First-principles data

Crystal; Space group; Theory; Theoretical bandgap energy [eV]
monoclinic ordered Hf₀.₂₅Zr₀.₇₅Se₂; No. 12; DFT-r2SCAN; 0.6